Simulation summary

[the study of adsorption in HSE06+D4 (starting from r2SCAN's structures)] monoclinic Au9Hf(31-1) (C2/m, no. 12): energy of adsorption of COOH from the D4-corrected HSE06 hybrid functional = -1.74 eV, HSE06+D4 adsorption energy difference (COOH minus HCOO) = 0.86 eV, energy of adsorption of HCOO from the D4-corrected HSE06 hybrid functional = -2.60 eV
[the study of adsorption in HSE06+D4 (starting from r2SCAN's structures)] cubic AlBeNi2(110) (Fm-3m, no. 225): energy of adsorption of COOH from the D4-corrected HSE06 hybrid functional = -1.82 eV, energy of adsorption of HCOO from the D4-corrected HSE06 hybrid functional = -2.20 eV, HSE06+D4 adsorption energy difference (COOH minus HCOO) = 0.38 eV
[the study of adsorption in HSE06+D4 (starting from r2SCAN's structures)] HfAu8 (P-31m), (0001) surface: energy of adsorption of COOH from the D4-corrected HSE06 hybrid functional = -0.27 eV, energy of adsorption of HCOO from the D4-corrected HSE06 hybrid functional = -0.42 eV, HSE06+D4 adsorption energy difference (COOH minus HCOO) = 0.15 eV
[the study of adsorption in HSE06+D4 (starting from r2SCAN's structures)] tetragonal Au2BaSn2(112) (P4/nmm, no. 129): energy of adsorption of COOH from the D4-corrected HSE06 hybrid functional = -1.16 eV, HSE06+D4 adsorption energy difference (COOH minus HCOO) = 0.95 eV, energy of adsorption of HCOO from the D4-corrected HSE06 hybrid functional = -2.10 eV
[the study of adsorption in HSE06+D4 (starting from r2SCAN's structures)] D03 AlCu3(110): energy of adsorption of COOH from the D4-corrected HSE06 hybrid functional = -1.10 eV, HSE06+D4 adsorption energy difference (COOH minus HCOO) = 0.92 eV, energy of adsorption of HCOO from the D4-corrected HSE06 hybrid functional = -2.03 eV